Calculated properties

Formula	System	Functional	Remark	Result
amorphous In-Ga oxide (In:Ga = 1:2)	nearest metal to an H on metal at an O vacancy holding two H (charge 0)	r²SCAN	such values missed their lab check; a learned potential made the glass; some sites include a lasting rearrangement of the glass	size of the quadrupole coupling C_Q of ⁷¹Ga (mean over 15 sites where that is Ga) 28.9 MHz; size of the quadrupole coupling C_Q of ⁷¹Ga (lowest of 15 sites where that is Ga) 16.3 MHz; size of the quadrupole coupling C_Q of ⁷¹Ga (highest of 15 sites where that is Ga) 42.9 MHz; scatter (1σ) of the size of the quadrupole coupling C_Q of ⁷¹Ga (over 15 sites where that is Ga) 8.6 MHz; size of the quadrupole coupling C_Q of ⁷¹Ga (mean over the 6 sites where it's bonded to 3 O and 1 H) 30.2 MHz; size of the quadrupole coupling C_Q of ⁷¹Ga (mean over the 9 sites where it's bonded to 4 O and 1 H) 28.0 MHz
amorphous Ga-Zn mixed oxide with a molar Ga-to-Zn ratio of 5:1	nearest metal to an H on metal at an O vacancy holding one H (charge -1; with two electrons trapped on metals)	LAK on r²SCAN geometries	such values missed their lab check; a learned potential made the glass; some sites include a lasting rearrangement of the glass	size of the quadrupole coupling C_Q of ⁷¹Ga (mean over 21 sites where that is Ga) 21.3 MHz; size of the quadrupole coupling C_Q of ⁷¹Ga (lowest of 21 sites where that is Ga) 6.2 MHz; size of the quadrupole coupling C_Q of ⁷¹Ga (highest of 21 sites where that is Ga) 37.2 MHz; scatter (1σ) of the size of the quadrupole coupling C_Q of ⁷¹Ga (over 21 sites where that is Ga) 7.9 MHz; size of the quadrupole coupling C_Q of ⁷¹Ga (mean over the 12 sites where it's bonded to 3 O and 1 H) 21.7 MHz; size of the quadrupole coupling C_Q of ⁷¹Ga (mean over the 9 sites where it's bonded to 4 O and 1 H) 20.7 MHz